Ga<sub>2</sub>S<sub>2</sub>Te (I4<sub>1</sub>md), Sn<sub>Ga</sub>, 1-in-12 replacement / GGA-PBEsol / energy of substitution: 1.48 eV
NbW<sub>2</sub>MoSe<sub>8</sub> (Pmm2), Cl<sub>Se</sub> (next to 2 Mo and 1 W), 1-in-16 replacement / r²SCAN (remark: doubtful: it includes the strain energy of another functional's geometry) / energy of substitution: 0.45 eV
Ga5Al3Se8 (P3m1), Si substituting for Al (site 2 of 3), 1 in 12 / PBE+D3(BJ) / energy of substitution: 1.99 eV
TiW3C2N2 (P3m1), B substituting for C (next to 6 W), 1 in 8 / GGA-PBEsol / energy of substitution: -0.29 eV